{"compound": "amorphous phase of InGaZnO4 (3 K/ps quench)", "system": "Ga atom (bonded to 4 O; 3.46 Å from the defect) at an O vacancy (charge +2; the missing O was bonded to 2 In and 1 Zn; nearest metals In at 2.2 Å, Zn at 2.5 Å, Ga at 2.9 Å, In at 3.4 Å and Zn at 3.5 Å)", "method": "r²SCAN", "remark": "not checked against measurements; a learned potential made the glass; without the cell's charged background, about 0.2 eV higher per unit of positive charge; with the core hole its sign may differ", "initial-state Ga 1s binding-energy shift (relative to its element's mean in the defect-free film) [eV]": 0.17, "initial-state Ga 1s binding-energy shift (relative to the same atom without the defect) [eV]": 0.16}
{"compound": "amorphous Ga2O3", "system": "Ga atom (bonded to 4 O; to 5 O without the defect; 2.30 Å from the defect) at an O vacancy (charge +2; the missing O was bonded to 3 Ga; nearest metals Ga at 2.1 Å, Ga at 2.1 Å, Ga at 2.3 Å, Ga at 2.7 Å and Ga at 3.1 Å)", "method": "r²SCAN", "remark": "not checked against measurements; a learned potential made the glass; without the cell's charged background, about 0.2 eV higher per unit of positive charge; with the core hole its sign may differ", "initial-state Ga 1s binding-energy shift (relative to its element's mean in the defect-free film) [eV]": 0.34, "initial-state Ga 1s binding-energy shift (relative to the same atom without the defect) [eV]": 0.41}
{"compound": "a-InGaZnO (In:Ga:Zn = 1:1:2)", "system": "Ga atom (bonded to 4 O; 3.74 Å from the defect) at interstitial H (charge +1; as a hydroxyl; nearest metals Zn at 2.4 Å, Zn at 2.6 Å, Zn at 2.9 Å, In at 2.9 Å and In at 3.4 Å)", "method": "r²SCAN", "remark": "not checked against measurements; a learned potential made the glass; without the cell's charged background, about 0.2 eV higher per unit of positive charge; with the core hole its sign may differ", "initial-state Ga 1s binding-energy shift (relative to its element's mean in the defect-free film) [eV]": -0.07, "initial-state Ga 1s binding-energy shift (relative to the same atom without the defect) [eV]": 0.05}
{"compound": "amorphous Ga-Zn oxide (Ga:Zn = 1:2)", "system": "Ga atom (neighbours O at 1.87, 1.88 and 1.91 Å; H at 1.52 Å; nearest metal Ga at 3.01 Å; 1.52 Å from the defect) at interstitial H (charge -1; as H on metal; nearest metals Ga at 1.5 Å, Zn at 2.2 Å, Zn at 2.3 Å, Zn at 2.9 Å and Zn at 3.4 Å)", "method": "r²SCAN", "remark": "not checked against measurements; a learned potential made the glass; usually not the lowest form at this charge; without the cell's charged background, about 0.2 eV higher per unit of positive charge; with the core hole its sign may differ", "initial-state Ga 1s binding-energy shift (relative to its element's mean in the defect-free film) [eV]": -0.01, "initial-state Ga 1s binding-energy shift (relative to the same atom without the defect) [eV]": -0.34}
{"compound": "a-InGaZnO (In:Ga:Zn = 2:3:1)", "system": "Ga atom (neighbours O at 1.87, 1.90, 1.91, 1.98 and 2.05 Å; nearest metal Zn at 2.66 Å), pristine structure from quench run 2", "method": "r²SCAN", "remark": "not checked against measurements; a learned potential made the glass", "initial-state Ga 1s binding-energy shift (relative to its element's mean in the defect-free film) [eV]": 0.26}
{"compound": "a-InGaZnO (In:Ga:Zn = 1:3:2)", "system": "Ga atom (bonded to 4 O; 3.87 Å from the defect) at an O vacancy holding two H (charge 0; as two H on metals; the missing O was bonded to 2 In and 1 Ga; nearest metals In at 1.8 Å, Ga at 1.8 Å, In at 2.3 Å, Ga at 3.1 Å and Ga at 3.2 Å)", "method": "r²SCAN", "remark": "not checked against measurements; a learned potential made the glass; with the core hole its sign may differ", "initial-state Ga 1s binding-energy shift (relative to its element's mean in the defect-free film) [eV]": 0.09, "initial-state Ga 1s binding-energy shift (relative to the same atom without the defect) [eV]": 0.18}
{"compound": "non-crystalline In-Ga oxide of metal composition In:Ga = 3:1", "system": "Ga atom (bonded to 4 O; 3.78 Å from the defect) at interstitial H (charge -1; as a hydroxyl; nearest metals In at 2.6 Å, In at 2.6 Å, In at 2.6 Å, In at 2.8 Å and In at 3.1 Å)", "method": "r²SCAN", "remark": "not checked against measurements; a learned potential made the glass; it may ionize in a larger cell; metals trap two of the electrons, and in HSE06 such forms are almost never as stable as charge +1; includes a lasting rearrangement of the glass; without the cell's charged background, about 0.2 eV higher per unit of positive charge; with the core hole its sign may differ", "initial-state Ga 1s binding-energy shift (relative to its element's mean in the defect-free film) [eV]": -0.17, "initial-state Ga 1s binding-energy shift (relative to the same atom without the defect) [eV]": -0.08}
{"compound": "a-InGaZnO (In:Ga:Zn = 4:2:3)", "system": "Ga atom (bonded to 4 O; 2.97 Å from the defect) at an O vacancy (charge +2; the missing O was bonded to 3 In; nearest metals In at 2.3 Å, In at 2.4 Å, In at 2.7 Å, Ga at 3.0 Å and Zn at 3.1 Å)", "method": "r²SCAN", "remark": "not checked against measurements; a learned potential made the glass; includes a lasting rearrangement of the glass; without the cell's charged background, about 0.2 eV higher per unit of positive charge; with the core hole its sign may differ", "initial-state Ga 1s binding-energy shift (relative to its element's mean in the defect-free film) [eV]": -0.24, "initial-state Ga 1s binding-energy shift (relative to the same atom without the defect) [eV]": 0.29}
{"compound": "a-InGaZnO (In:Ga:Zn = 2:1:1)", "system": "Ga atom (bonded to 4 O; 3.39 Å from the defect) at an O vacancy (charge 0; the missing O was bonded to 2 In and 1 Ga; nearest metals In at 1.6 Å, In at 1.8 Å, In at 2.7 Å, Ga at 2.8 Å and Ga at 3.4 Å)", "method": "r²SCAN", "remark": "not checked against measurements; a learned potential made the glass; with the core hole its sign may differ", "initial-state Ga 1s binding-energy shift (relative to its element's mean in the defect-free film) [eV]": 0.19, "initial-state Ga 1s binding-energy shift (relative to the same atom without the defect) [eV]": 0.06}
{"compound": "a-InGaZnO (In:Ga:Zn = 1:4:1)", "system": "Ga atom (bonded to 4 O; 2.69 Å from the defect) at interstitial H (charge -1; as H on metal; nearest metals Zn at 1.6 Å, Ga at 1.8 Å, Ga at 2.7 Å, Ga at 3.4 Å and Ga at 3.4 Å)", "method": "r²SCAN", "remark": "not checked against measurements; a learned potential made the glass; usually not the lowest form at this charge; without the cell's charged background, about 0.2 eV higher per unit of positive charge; with the core hole its sign may differ", "initial-state Ga 1s binding-energy shift (relative to its element's mean in the defect-free film) [eV]": 0.02, "initial-state Ga 1s binding-energy shift (relative to the same atom without the defect) [eV]": -0.22}
{"compound": "a-InGaZnO (In:Ga:Zn = 3:1:2)", "system": "Ga atom (bonded to 5 O; 3.14 Å from the defect) at interstitial H (charge -1; as H on metal; nearest metals Zn at 1.6 Å, Zn at 1.7 Å, Ga at 3.1 Å, In at 3.3 Å and In at 3.3 Å)", "method": "r²SCAN", "remark": "not checked against measurements; a learned potential made the glass; usually not the lowest form at this charge; without the cell's charged background, about 0.2 eV higher per unit of positive charge; with the core hole its sign may differ", "initial-state Ga 1s binding-energy shift (relative to its element's mean in the defect-free film) [eV]": -0.01, "initial-state Ga 1s binding-energy shift (relative to the same atom without the defect) [eV]": -0.06}
{"compound": "non-crystalline In-Ga oxide of metal composition In:Ga = 1:5", "system": "Ga atom (bonded to 5 O; 3.52 Å from the defect) at interstitial H (charge +1; as a hydroxyl; nearest metals In at 2.4 Å, Ga at 2.5 Å, In at 2.6 Å, Ga at 3.0 Å and Ga at 3.4 Å)", "method": "r²SCAN", "remark": "not checked against measurements; a learned potential made the glass; without the cell's charged background, about 0.2 eV higher per unit of positive charge; with the core hole its sign may differ", "initial-state Ga 1s binding-energy shift (relative to its element's mean in the defect-free film) [eV]": 0.02, "initial-state Ga 1s binding-energy shift (relative to the same atom without the defect) [eV]": 0.01}